Calculated properties

monoclinic HfO2, Sn–Li complex (Sn_Hf–Li_i), total magnetization (μB): 0 for q = +1, 1 for q = 0 | HSE06 (remark: one charge is never the lowest (negative U); such values missed their lab check) | structural relaxation energy of the q = +1 state from the atomic positions of the q = 0 state: 1.39 eV | electron–phonon coupling strength (Huang–Rhys factor) in charge state +1, from the geometry of charge state 0: 27 | ħω_eff, charge state q = +1, along the +1/0 configuration coordinate: 46 meV | ħω_eff, charge state q = 0, along the +1/0 configuration coordinate: 40 meV
amorphous mixed oxide of indium, gallium and zinc in the atomic proportions 2:1:3, Zn atom (bonded to 4 O; 2.87 Å from the defect) at interstitial H (charge -1; as H on metal; nearest metals Zn at 1.5 Å, Zn at 1.8 Å, Zn at 1.9 Å, Zn at 2.9 Å and Zn at 3.4 Å) | r²SCAN (remark: not checked against measurements; a learned potential made the glass; usually not the lowest form at this charge; includes a lasting rearrangement of the glass; without the cell's charged background, about 0.2 eV higher per unit of positive charge; with the core hole its sign may differ) | Zn 1s binding energy shift in the initial-state approximation, relative to the Zn mean in the pristine film: -0.31 eV | initial-state contribution to the Zn 1s binding energy shift, referenced to the same atom with no defect present: -0.24 eV